Simulation summary

Compound	System	Theory	Remark	Net Ir growth per cycle (100 °C) [atoms/nm²]	Net Ir growth per cycle (200 °C) [atoms/nm²]	Net Ir growth per cycle (300 °C) [atoms/nm²]
Ir deposition on an Ir(111) substrate by thermal ALD with sequential exposures to IrF6 and then (CH3)3CNH2	doses: 10 Pa for 2 s then 100 Pa for 10 s, with 5 s purges	a mean-field microkinetic model on rev-vdW-DF2 (worse than guessing on published processes)	this model missed its lab check; no growth of Ir; that may be false, as this functional puts deposition too far uphill	0.00	0.00	0.00